Relaxed structures from a DFT study of these cases:
- a 2-atom Nb cluster on α-cristobalite SiO2(101) with 2.4 OSiMe3 and 2.4 OH per nm²
- a single Nb adatom on α-cristobalite SiO2(101) with 2.4 OSiMe3 and 2.4 OH per nm²
- a 3-atom Nb cluster on α-cristobalite SiO2(101) with 2.4 OSiMe3 and 2.4 OH per nm²
- a 4-atom Nb cluster on α-cristobalite SiO2(101) with 2.4 OSiMe3 and 2.4 OH per nm²
- a 5-atom Nb cluster on α-cristobalite SiO2(101) with 2.4 OSiMe3 and 2.4 OH per nm²
- a 6-atom Nb cluster on α-cristobalite SiO2(101) with 2.4 OSiMe3 and 2.4 OH per nm²

They can include metastable forms and reference structures, such as a clean host or a free molecule. Learned potentials proposed many of the starting structures, and made any amorphous part.

A slab (C12H48Nb4O64Si36), relaxed in r2SCAN+rVV10 with the first 40 atoms held:
164
Lattice="12.8567 0 0 -2.0524 12.6918 0 0 0 30.6" pbc="T T F"
H 7.08 2.814 2
H 3.353 5.987 2
H -0.375 9.16 2
H 8.755 12.333 2
H 1.73 0.184 2.474
H 10.859 3.357 2.474
H 7.132 6.53 2.474
H 3.405 9.703 2.474
O 5.86 1.102 3.332
O 2.133 4.275 3.332
O 11.262 7.448 3.332
O 7.535 10.621 3.332
Si 6.589 2.542 3.355
Si 2.862 5.715 3.355
Si -0.866 8.888 3.355
Si 8.264 12.061 3.355
Si 2.254 0.294 3.843
O 9.266 0.518 3.774
Si 11.383 3.467 3.843
O 5.539 3.691 3.774
Si 7.656 6.64 3.843
O 1.812 6.864 3.774
Si 3.929 9.813 3.843
O 10.942 10.037 3.774
O 0 2.816 3.898
O 9.129 5.989 3.898
O 5.402 9.162 3.898
O 1.675 12.335 3.898
Si 5.232 0.017 4.345
O 2.383 1.84 4.29
Si 1.505 3.19 4.345
O 11.512 5.013 4.29
Si 10.634 6.363 4.345
O 7.785 8.186 4.29
Si 6.907 9.536 4.345
O 4.058 11.358 4.29
O 7.806 2.577 4.414
O 4.078 5.75 4.414
O 0.351 8.923 4.414
O 9.48 12.096 4.414
Si 9.108 1.723 4.835
Si 5.377 4.895 4.841
Si 1.647 8.067 4.845
O 10.41 2.677 4.864
O 6.681 5.848 4.865
O 2.957 9.013 4.864
Si 10.78 11.229 4.852
O -0.781 12.196 4.867
O 5.234 0.652 5.832
O 1.6 3.82 5.827
O 10.625 7.005 5.841
O 6.894 10.173 5.835
O 8.947 1.107 6.313
O 5.191 4.298 6.326
O 1.425 7.473 6.326
O 10.602 10.587 6.325
O 0.343 2.017 7.224
Si 4.774 0.238 7.329
Si 1.09 3.454 7.304
O 9.51 5.143 7.256
Si 10.185 6.608 7.348
O 5.765 8.304 7.269
Si 6.423 9.78 7.329
O 2.08 11.454 7.256
O 3.584 6.877 7.708
Si 9.585 1.204 7.788
O 7.334 3.764 7.813
Si 5.838 4.366 7.801
O 0.006 4.544 7.765
Si 2.113 7.547 7.785
O -0.067 10.026 7.754
Si -1.549 10.646 7.788
O 11.081 0.585 7.856
O 3.675 1.294 7.885
O 5.348 10.825 7.928
O 9.101 7.639 7.979
O -1.424 12.246 8.136
Si 12.603 0.908 8.218
O 6.059 0.338 8.298
O 9.705 2.733 8.284
Si 8.842 4.098 8.294
O 5.93 5.893 8.342
O 11.464 6.641 8.329
Si 5.051 7.25 8.271
O 2.288 9.059 8.32
O 7.706 9.834 8.304
O 2.298 3.448 8.368
Si 1.413 10.437 8.35
O 8.659 0.334 8.758
O 4.912 3.487 8.776
Si -0.122 5.766 8.81
O 1.197 6.699 8.809
O 10.31 9.839 8.79
Si 3.58 2.58 8.863
Si 8.932 8.974 8.883
Si 5.244 12.158 8.85
O 0.062 1.3 9.786
O 8.926 4.664 9.808
O 5.003 7.832 9.784
O 1.421 11.126 9.784
H 4.524 8.655 9.93
H 8.243 5.265 10.119
H -0.197 2.126 10.21
O -0.308 5.15 10.285
O 3.369 2.125 10.392
O 8.687 8.691 10.448
O 5.051 11.81 10.403
Nb -0.407 12.262 10.387
H 7.644 2.213 10.489
H -0.922 8.046 10.592
H 5.947 1.927 10.886
H 3.458 5.211 10.855
H 6.823 6.241 10.938
H 10.38 7.199 10.854
H 6.094 9.934 11.149
H 9.812 0.407 11.268
C 6.967 1.847 11.264
C 11.338 7.448 11.306
Nb 11.172 10.295 11.266
H 0.836 3.57 11.449
H 5.007 4.529 11.358
C 3.955 4.626 11.634
Si 7.409 0.094 11.732
Si -0.589 5.913 11.745
Si 3.195 2.937 11.849
C 7.407 6.499 11.827
H 1.636 6.936 11.813
Si 7.851 8.308 11.849
Nb 0.752 10.429 11.815
H 8.281 5.853 11.933
C 6.312 9.328 12.025
C 9.231 0.083 12.136
H 7.071 2.52 12.12
H 1.012 1.952 12.197
C 1.374 2.994 12.203
H 10.319 4.503 12.177
H 11.194 8.043 12.216
H 5.452 8.681 12.212
H 7.573 11.807 12.446
H 3.904 5.204 12.561
C 0.996 6.446 12.555
H 6.757 6.293 12.683
C 11.199 4.783 12.762
H 3.241 12.095 12.773
H 9.433 0.792 12.945
H 6.414 10.001 12.875
H 1.569 5.645 13.017
Nb -0.704 11.893 12.982
H 11.71 3.867 13.059
C 4.289 12.114 13.094
H 3.669 0.963 13.227
C 4.006 2.007 13.23
H 5.093 2.017 13.192
H 1.161 3.418 13.186
H 0.762 7.192 13.322
C 8.919 8.642 13.34
H 9.501 9.578 13.278
H 4.568 11.092 13.353
H 9.616 7.837 13.571
H 10.859 5.286 13.672
H 0.384 10.391 13.707
H 6.397 0.028 14.001
H 3.696 2.451 14.182
H 8.252 8.752 14.202

A slab (C12H48Nb4O64Si36), relaxed in r2SCAN+rVV10 with the first 40 atoms held:
164
Lattice="12.8567 0 0 -2.0524 12.6918 0 0 0 30.6" pbc="T T F"
H 7.08 2.814 2
H 3.353 5.987 2
H -0.375 9.16 2
H 8.755 12.333 2
H 1.73 0.184 2.474
H 10.859 3.357 2.474
H 7.132 6.53 2.474
H 3.405 9.703 2.474
O 5.86 1.102 3.332
O 2.133 4.275 3.332
O 11.262 7.448 3.332
O 7.535 10.621 3.332
Si 6.589 2.542 3.355
Si 2.862 5.715 3.355
Si -0.866 8.888 3.355
Si 8.264 12.061 3.355
Si 2.254 0.294 3.843
O 9.266 0.518 3.774
Si 11.383 3.467 3.843
O 5.539 3.691 3.774
Si 7.656 6.64 3.843
O 1.812 6.864 3.774
Si 3.929 9.813 3.843
O 10.942 10.037 3.774
O 0 2.816 3.898
O 9.129 5.989 3.898
O 5.402 9.162 3.898
O 1.675 12.335 3.898
Si 5.232 0.017 4.345
O 2.383 1.84 4.29
Si 1.505 3.19 4.345
O 11.512 5.013 4.29
Si 10.634 6.363 4.345
O 7.785 8.186 4.29
Si 6.907 9.536 4.345
O 4.058 11.358 4.29
O 7.806 2.577 4.414
O 4.078 5.75 4.414
O 0.351 8.923 4.414
O 9.48 12.096 4.414
Si 9.109 1.722 4.826
Si 1.65 8.071 4.837
Si 10.775 11.23 4.846
O 10.403 2.685 4.865
Si 5.379 4.892 4.855
O 6.682 5.849 4.865
O 2.956 9.021 4.864
O -0.778 12.186 4.86
O 5.277 0.671 5.825
O 1.501 3.856 5.825
O 6.932 10.202 5.819
O 10.635 6.9 5.871
O 8.961 1.053 6.278
O 1.439 7.515 6.332
O 10.593 10.551 6.305
O 5.225 4.321 6.36
Si 4.789 0.324 7.323
Si 6.516 9.857 7.335
O 2.009 11.576 7.26
O 0.393 2.156 7.448
Si 1.097 3.589 7.37
Si 10.28 6.801 7.442
O 5.972 8.342 7.355
O 3.696 7.061 7.599
Si 9.698 1.235 7.699
Si 2.206 7.655 7.745
Si -1.54 10.789 7.731
O 11.187 0.638 7.762
Si 5.863 4.42 7.847
O 9.49 5.431 7.799
O 9.343 8.058 7.811
O -0.105 10.048 7.804
O 3.732 1.418 7.85
O 7.375 3.856 7.866
O 0.059 4.69 7.937
O 5.354 10.852 7.871
O -1.274 12.352 7.934
O 9.737 2.811 8.042
O 6.069 0.342 8.321
Si 12.699 0.93 8.34
O 2.426 3.665 8.283
O 11.617 6.897 8.336
Si 5.128 7.335 8.297
O 2.317 9.184 8.271
O 7.775 10.07 8.317
Si 1.379 10.5 8.293
Si 8.865 4.096 8.437
O 5.925 5.94 8.393
O 8.745 0.322 8.672
Si 3.587 2.691 8.84
O 4.973 3.526 8.847
O 1.371 6.811 8.821
Si 5.283 12.167 8.812
Si -0.019 5.989 8.895
Si 9.041 9.237 8.876
O 10.331 10.254 8.928
O 4.971 7.9 9.807
O 1.395 11.084 9.808
O 0.003 1.098 9.911
H 4.612 8.783 9.942
H 0.894 11.884 10.002
O 8.86 4.153 10.096
H 10.332 1.81 10.239
O 3.228 2.177 10.319
O 8.732 8.589 10.3
H -0.088 8.74 10.357
O 5.265 11.798 10.378
H 6.984 2.071 10.52
H 8.728 5.017 10.505
O -0.231 5.653 10.457
Nb 9.755 0.034 10.779
H 5.377 1.44 10.767
H 11.163 8.327 10.948
Nb 9.971 11.979 11.102
H 0.734 3.484 11.209
H 3.835 5.122 11.211
H 2.409 7.218 11.224
C -0.64 8.361 11.221
C 6.338 1.577 11.261
H 5.198 4.095 11.625
Si 0.027 6.704 11.744
H 6.288 9.912 11.688
Nb 11.914 1.675 11.765
Nb 9.405 2.245 11.81
Si 3.075 2.845 11.837
C 4.176 4.349 11.904
Si 8.371 8.61 11.92
Si 5.024 12.663 11.892
H 5.925 8.209 12.012
H -0.504 9.088 12.025
H 6.199 2.273 12.09
C 1.287 3.296 12.135
H 7.858 6.235 12.066
H 9.629 6.46 12.05
C 1.832 6.973 12.117
H 2.865 11.476 12.174
C 6.598 9.031 12.254
C 8.687 6.846 12.446
H 10.451 9.963 12.353
C 8.686 0.293 12.639
H 2.308 6.129 12.611
H 8.855 10.901 12.555
C 9.419 9.93 12.722
H 12.273 0.114 12.794
H 0.843 2.485 12.762
H 1.192 4.19 12.75
H 1.899 7.828 12.797
C 3.781 11.579 12.762
H 2.869 0.669 12.944
H 4.193 4.788 12.905
H 4.209 10.583 12.898
H 11.419 5.118 12.99
C 3.469 1.566 13.123
H 4.514 1.274 13.178
H 10.695 2.292 13.174
C -0.834 5.996 13.241
H 6.488 9.277 13.315
H 8.706 6.708 13.529
H 6.928 12.572 13.605
H 11.37 6.735 13.709
H 3.522 11.964 13.75
H 9.486 9.854 13.81
H -0.111 5.683 13.998
H 3.173 1.952 14.103

A slab (C12H48Nb4O64Si36, net moment 2 μB), relaxed in r2SCAN+rVV10 with the first 40 atoms held:
164
Lattice="12.8567 0 0 -2.0524 12.6918 0 0 0 30.6" pbc="T T F"
H 7.08 2.814 2
H 3.353 5.987 2
H -0.375 9.16 2
H 8.755 12.333 2
H 1.73 0.184 2.474
H 10.859 3.357 2.474
H 7.132 6.53 2.474
H 3.405 9.703 2.474
O 5.86 1.102 3.332
O 2.133 4.275 3.332
O 11.262 7.448 3.332
O 7.535 10.621 3.332
Si 6.589 2.542 3.355
Si 2.862 5.715 3.355
Si -0.866 8.888 3.355
Si 8.264 12.061 3.355
Si 2.254 0.294 3.843
O 9.266 0.518 3.774
Si 11.383 3.467 3.843
O 5.539 3.691 3.774
Si 7.656 6.64 3.843
O 1.812 6.864 3.774
Si 3.929 9.813 3.843
O 10.942 10.037 3.774
O 0 2.816 3.898
O 9.129 5.989 3.898
O 5.402 9.162 3.898
O 1.675 12.335 3.898
Si 5.232 0.017 4.345
O 2.383 1.84 4.29
Si 1.505 3.19 4.345
O 11.512 5.013 4.29
Si 10.634 6.363 4.345
O 7.785 8.186 4.29
Si 6.907 9.536 4.345
O 4.058 11.358 4.29
O 7.806 2.577 4.414
O 4.078 5.75 4.414
O 0.351 8.923 4.414
O 9.48 12.096 4.414
Si 9.104 1.716 4.849
Si 1.65 8.07 4.828
Si 10.775 11.237 4.845
O 10.402 2.678 4.867
Si 5.37 4.892 4.851
O 6.683 5.838 4.867
O 2.954 9.025 4.867
O -0.768 12.177 4.863
O 1.511 3.816 5.836
O 10.736 6.99 5.828
O 7.015 10.166 5.829
O 5.242 0.624 5.86
O 8.899 1.11 6.334
O 1.442 7.482 6.309
O 10.556 10.595 6.313
O 5.119 4.344 6.35
O 5.69 8.34 7.135
O 9.516 5.16 7.232
Si 10.206 6.621 7.298
Si 6.436 9.762 7.27
Si 4.799 0.358 7.394
Si 1.099 3.515 7.379
O 1.949 11.639 7.426
O 0.535 2.029 7.495
O 11.161 0.765 7.707
O 7.287 3.832 7.688
O 9.111 7.739 7.707
O 5.363 10.877 7.718
Si 9.633 1.207 7.775
Si 5.813 4.464 7.806
O 3.568 6.944 7.794
Si 2.108 7.619 7.763
O -0.183 10.021 7.795
Si -1.641 10.759 7.774
O 0.038 4.655 7.855
O 3.812 1.493 7.964
Si 8.763 4.145 8.246
Si 5.064 7.343 8.249
O 2.256 9.169 8.236
O -1.422 12.291 8.185
O 9.535 2.733 8.332
O 2.419 3.718 8.304
O 5.952 6 8.306
Si 1.293 10.465 8.295
O 6.107 0.323 8.365
O 11.377 6.683 8.405
O 7.585 9.71 8.407
Si 12.535 1.135 8.625
O 8.768 0.236 8.791
O 1.14 6.875 8.794
Si 8.917 8.897 8.809
O 10.188 9.949 8.804
Si 5.313 12.089 8.778
Si 3.59 2.796 8.909
O 4.963 3.653 8.906
Si -0.142 5.889 8.869
H 11.094 2.917 9.341
O 11.976 2.59 9.57
O 8.766 4.751 9.748
O 5.1 8.023 9.725
H 4.898 8.961 9.813
O 1.204 11.032 9.848
H 8.616 5.695 9.861
O 5.155 11.428 10.246
O 8.863 8.187 10.252
O 3.247 2.383 10.419
Nb -0.841 12.523 10.375
O -0.249 5.582 10.455
H 0.841 10.37 10.463
H -0.449 8.547 10.803
H 1.328 8.563 10.81
Nb 10.182 10.988 10.896
H 2.913 6.702 10.963
Nb 8.18 12.34 10.976
H 5.364 1.026 11.064
Nb 12.059 1.054 11.153
H 2.581 5 11.229
H 7.001 1.581 11.414
C 0.442 8.266 11.376
C 2.385 6.001 11.614
C 6.205 0.906 11.748
H 0.664 3.393 11.656
Si 0.561 6.409 11.653
H 6.583 9.286 11.8
H 2.774 10.48 11.799
Si 4.808 11.873 11.811
H 1.498 12.516 11.827
H 10.023 5.926 11.902
Si 8.691 8.038 11.902
Si 2.865 2.245 12.016
H 8.306 5.59 12.094
H 6.285 7.576 12.079
H 0.429 8.812 12.323
H 10.917 9.164 12.347
C 2.819 0.404 12.393
H 5.098 3.297 12.428
C 9.102 6.286 12.365
C 6.931 8.413 12.353
H -0.269 12.621 12.384
C 1.233 3.023 12.513
H 4.138 9.604 12.499
C 3.64 10.577 12.454
H 2.832 6.077 12.608
H 5.898 1.235 12.74
H 8.915 0.222 12.82
C 9.904 9.181 12.777
H 7.061 11.13 12.775
H 9.522 10.233 12.866
C 6.332 11.944 12.903
H 0.623 2.281 13.049
C 4.185 3.147 13.002
H 1.4 3.859 13.197
H 3.817 4.129 13.301
H -0.679 4.996 13.296
C -0.279 6.011 13.271
H 11.748 6.7 13.443
H 6.818 8.607 13.423
H 3.056 0.246 13.452
H 9.229 6.224 13.45
H 3.283 10.817 13.459
H 10.035 8.859 13.815
H 4.446 2.608 13.917
H 6.02 11.898 13.953
H 0.418 6.123 14.106

A slab (C12H48Nb4O64Si36, net moment 2 μB), relaxed in r2SCAN+rVV10 with the first 40 atoms held:
164
Lattice="12.8567 0 0 -2.0524 12.6918 0 0 0 30.6" pbc="T T F"
H 7.08 2.814 2
H 3.353 5.987 2
H -0.375 9.16 2
H 8.755 12.333 2
H 1.73 0.184 2.474
H 10.859 3.357 2.474
H 7.132 6.53 2.474
H 3.405 9.703 2.474
O 5.86 1.102 3.332
O 2.133 4.275 3.332
O 11.262 7.448 3.332
O 7.535 10.621 3.332
Si 6.589 2.542 3.355
Si 2.862 5.715 3.355
Si -0.866 8.888 3.355
Si 8.264 12.061 3.355
Si 2.254 0.294 3.843
O 9.266 0.518 3.774
Si 11.383 3.467 3.843
O 5.539 3.691 3.774
Si 7.656 6.64 3.843
O 1.812 6.864 3.774
Si 3.929 9.813 3.843
O 10.942 10.037 3.774
O 0 2.816 3.898
O 9.129 5.989 3.898
O 5.402 9.162 3.898
O 1.675 12.335 3.898
Si 5.232 0.017 4.345
O 2.383 1.84 4.29
Si 1.505 3.19 4.345
O 11.512 5.013 4.29
Si 10.634 6.363 4.345
O 7.785 8.186 4.29
Si 6.907 9.536 4.345
O 4.058 11.358 4.29
O 7.806 2.577 4.414
O 4.078 5.75 4.414
O 0.351 8.923 4.414
O 9.48 12.096 4.414
Si 9.105 1.717 4.847
Si 5.369 4.89 4.846
Si 1.651 8.071 4.827
Si 10.775 11.238 4.845
O 10.402 2.679 4.866
O 6.681 5.839 4.868
O 2.953 9.026 4.866
O -0.768 12.178 4.863
O 1.512 3.818 5.836
O 10.742 6.997 5.826
O 6.993 10.152 5.837
O 5.246 0.63 5.856
O 8.906 1.115 6.333
O 5.116 4.315 6.335
O 1.457 7.475 6.307
O 10.556 10.604 6.315
O 9.48 5.187 7.208
O 5.636 8.39 7.198
Si 10.19 6.636 7.289
Si 6.412 9.799 7.295
Si 4.808 0.383 7.394
Si 1.103 3.527 7.382
O 1.964 11.662 7.442
O 0.547 2.04 7.51
O 11.176 0.78 7.7
O 7.288 3.797 7.682
O 9.106 7.765 7.693
O 5.377 10.953 7.72
Si 9.65 1.229 7.768
Si 5.82 4.446 7.782
O 3.555 6.93 7.841
Si 2.104 7.63 7.768
O -0.175 10.039 7.789
Si -1.635 10.77 7.773
O 3.811 1.523 7.941
O 0.036 4.667 7.853
Si 8.759 4.154 8.226
O 5.977 5.994 8.235
O 2.254 9.18 8.223
O -1.419 12.3 8.191
O 9.568 2.765 8.305
O 2.418 3.74 8.314
Si 5.063 7.324 8.261
Si 1.301 10.48 8.295
O 6.112 0.383 8.369
O 11.346 6.671 8.414
O 7.584 9.737 8.408
Si 12.542 1.144 8.632
O 8.786 0.285 8.802
O 1.109 6.905 8.789
Si 8.912 8.919 8.801
O 10.193 9.958 8.803
Si 5.319 12.151 8.793
Si 3.592 2.812 8.903
O 4.962 3.679 8.906
Si -0.156 5.899 8.866
H 11.101 2.929 9.336
O 11.977 2.599 9.58
O 8.747 4.771 9.726
O 5.129 8.024 9.727
H 8.688 5.726 9.825
O 1.196 11.041 9.85
O 8.859 8.187 10.239
O 5.177 11.547 10.273
O 3.267 2.385 10.413
Nb -0.849 12.529 10.387
O -0.247 5.595 10.456
H 5.138 7.455 10.499
H 0.837 10.374 10.461
H 2.863 6.702 10.81
H -0.434 8.56 10.786
H 1.341 8.589 10.817
Nb 10.181 10.991 10.888
Nb 8.168 12.329 10.957
H 5.4 1.045 11.228
Nb 12.042 1.054 11.155
H 2.614 5.017 11.243
C 0.451 8.283 11.37
H 0.685 3.423 11.633
C 2.407 6.041 11.551
Si 0.577 6.427 11.639
H 7.006 1.583 11.714
H 6.487 9.045 11.729
H 2.784 10.475 11.758
H 1.485 12.521 11.83
C 6.204 0.874 11.945
H 10.143 5.965 11.857
Si 8.735 8.027 11.888
Si 4.822 11.847 11.857
Si 2.874 2.258 12.008
H 8.444 5.561 12.061
C 9.213 6.287 12.332
H 6.407 7.378 12.336
H 0.422 8.828 12.318
H 10.931 9.201 12.332
C 2.819 0.421 12.4
C 6.963 8.32 12.391
H 4.139 9.539 12.385
C 3.651 10.516 12.418
H -0.274 12.651 12.402
C 1.249 3.052 12.493
H 5.14 3.229 12.469
H 2.897 6.219 12.513
H 7.085 11.014 12.667
C 9.917 9.194 12.765
H 8.972 0.099 12.872
H 5.834 1.108 12.944
H 9.518 10.24 12.861
C 6.376 11.824 12.905
H 0.626 2.319 13.026
C 4.186 3.174 12.991
H 1.424 3.887 13.176
H 3.85 4.194 13.184
H -0.635 5.018 13.306
C -0.216 6.024 13.279
H 9.353 6.22 13.415
H 6.884 8.681 13.419
H 3.301 10.688 13.439
H 3.065 0.265 13.457
H -1.024 6.729 13.485
H 10.063 8.868 13.8
H 4.359 2.704 13.963
H 6.121 11.695 13.963
H 0.51 6.113 14.091

A slab (C12H48Nb4O64Si36, net moment 2 μB), relaxed in r2SCAN+rVV10 with the first 40 atoms held:
164
Lattice="12.8567 0 0 -2.0524 12.6918 0 0 0 30.6" pbc="T T F"
H 7.08 2.814 2
H 3.353 5.987 2
H -0.375 9.16 2
H 8.755 12.333 2
H 1.73 0.184 2.474
H 10.859 3.357 2.474
H 7.132 6.53 2.474
H 3.405 9.703 2.474
O 5.86 1.102 3.332
O 2.133 4.275 3.332
O 11.262 7.448 3.332
O 7.535 10.621 3.332
Si 6.589 2.542 3.355
Si 2.862 5.715 3.355
Si -0.866 8.888 3.355
Si 8.264 12.061 3.355
Si 2.254 0.294 3.843
O 9.266 0.518 3.774
Si 11.383 3.467 3.843
O 5.539 3.691 3.774
Si 7.656 6.64 3.843
O 1.812 6.864 3.774
Si 3.929 9.813 3.843
O 10.942 10.037 3.774
O 0 2.816 3.898
O 9.129 5.989 3.898
O 5.402 9.162 3.898
O 1.675 12.335 3.898
Si 5.232 0.017 4.345
O 2.383 1.84 4.29
Si 1.505 3.19 4.345
O 11.512 5.013 4.29
Si 10.634 6.363 4.345
O 7.785 8.186 4.29
Si 6.907 9.536 4.345
O 4.058 11.358 4.29
O 7.806 2.577 4.414
O 4.078 5.75 4.414
O 0.351 8.923 4.414
O 9.48 12.096 4.414
Si 9.11 1.72 4.845
Si 5.376 4.894 4.842
Si 1.648 8.072 4.832
Si 10.774 11.23 4.837
O 10.403 2.687 4.863
O 6.68 5.847 4.867
O 2.956 9.02 4.865
O -0.777 12.182 4.865
O 5.254 0.661 5.836
O 10.687 7.025 5.819
O 6.978 10.195 5.821
O 1.482 3.753 5.875
O 8.969 1.119 6.333
O 5.175 4.311 6.335
O 1.449 7.484 6.317
O 10.581 10.49 6.266
O 9.74 5.156 7.346
Si 10.371 6.641 7.35
O 6.028 8.264 7.262
Si 6.611 9.766 7.328
O 2.135 11.488 7.286
Si 4.886 0.248 7.357
Si 1.206 3.408 7.443
O 3.747 6.998 7.516
O 0.643 1.935 7.643
O 7.458 3.87 7.581
O 11.253 0.729 7.713
Si 2.255 7.577 7.708
O -0.026 9.984 7.666
Si -1.506 10.643 7.667
Si 9.732 1.201 7.762
Si 5.941 4.376 7.754
O 5.49 10.759 7.93
O 3.835 1.277 8.031
O 9.303 7.679 7.975
O 0.152 4.476 8.086
O -1.373 12.166 8.093
O 11.711 6.733 8.239
Si 5.178 7.272 8.211
O 6.226 0.282 8.261
O 9.681 2.721 8.343
O 2.603 3.6 8.263
Si 8.901 4.122 8.26
O 2.354 9.088 8.28
O 7.896 9.859 8.293
Si 1.425 10.419 8.271
O 5.977 5.879 8.357
Si 12.663 0.881 8.641
O 8.852 0.265 8.764
O 5.173 3.414 8.795
O 1.462 6.676 8.773
Si 5.418 12.109 8.82
Si 3.752 2.647 8.872
Si 0.065 5.877 8.884
Si 9.1 8.985 8.908
O 10.46 9.906 8.854
H 11.614 3.074 9.569
O 5.017 7.87 9.71
O 12.057 2.259 9.841
O 8.795 4.656 9.79
H 4.585 8.724 9.81
O 1.368 10.95 9.797
H 8.463 5.546 9.938
H 0.808 11.712 10.055
H -0.284 8.782 10.189
O 8.792 8.522 10.405
O 5.193 11.71 10.365
O 3.446 2.354 10.457
O -0.185 5.71 10.473
Nb 10.919 11.764 10.483
H 8.171 2 10.719
H 4.493 5.358 10.767
H 6.418 1.931 10.861
Nb 11.211 0.57 11.048
Nb 1.058 1.617 11.042
H 11.071 8.353 11.014
C -0.71 8.456 11.14
H 2.171 8.104 11.209
H 5.833 4.332 11.277
C 7.352 1.69 11.376
H 1.477 4.39 11.515
H 6.293 9.764 11.512
C 4.837 4.684 11.553
H 2.582 6.432 11.569
H 7.806 11.697 11.646
Si 0.098 6.862 11.661
H 7.471 5.974 11.81
C 1.92 7.25 11.844
Si 5.428 12.564 11.768
Si 3.688 3.258 11.869
H -0.511 9.248 11.873
H 5.811 8.134 11.951
Si 8.268 8.316 11.968
H 9.223 6 12.062
C 6.522 8.929 12.174
H 7.419 2.31 12.274
C 1.984 3.861 12.325
C 8.284 6.489 12.328
C 7.168 12.228 12.412
H 4.927 5.27 12.473
H 3.155 12.054 12.56
H 1.301 3.069 12.732
Nb 0.271 0.295 12.801
H 9.712 0.452 12.796
H 9.654 10.22 12.774
H 2.144 7.532 12.877
C 4.163 11.918 12.959
H 5.375 1.915 13.113
H 11.126 6.109 13.146
C 9.415 9.207 13.133
H 4.319 10.846 13.101
C 4.331 2.193 13.241
H 2.07 4.562 13.16
C -0.644 6.181 13.224
H 6.361 9.254 13.205
H 3.73 1.286 13.334
H 10.357 8.676 13.278
H 7.178 11.534 13.253
H -0.267 5.181 13.447
H 8.124 6.329 13.399
H 4.213 12.402 13.937
H -0.414 6.828 14.075
H 8.938 9.306 14.113
H 4.244 2.752 14.178
